Calculated properties

beta-FeP4 [C2/c] (at 300 K) was studied in r²SCAN, where its upper cut-off frequency enclosing 50% of the integrated spectral thermal conductivity κ(ω) equals 128 cm⁻¹ and its upper cut-off frequency enclosing 90% of the integrated spectral thermal conductivity κ(ω) equals 241 cm⁻¹. NiO6V2 [C2/m] (at 300 K) was studied in r²SCAN+U, where its upper cut-off frequency enclosing 50% of the integrated spectral thermal conductivity κ(ω) equals 84 cm⁻¹ and its upper cut-off frequency enclosing 90% of the integrated spectral thermal conductivity κ(ω) equals 492 cm⁻¹. Mg2O8Te3 [C2/c] (at 300 K) was studied in r²SCAN, where its upper cut-off frequency enclosing 50% of the integrated spectral thermal conductivity κ(ω) equals 46 cm⁻¹ and its upper cut-off frequency enclosing 90% of the integrated spectral thermal conductivity κ(ω) equals 193 cm⁻¹. Within r²SCAN, Cd2IP3 [C2/c] (at 300 K) is found to have an upper cut-off frequency enclosing 50% of the integrated spectral thermal conductivity κ(ω) of 32 cm⁻¹ and an upper cut-off frequency enclosing 90% of the integrated spectral thermal conductivity κ(ω) of 127 cm⁻¹.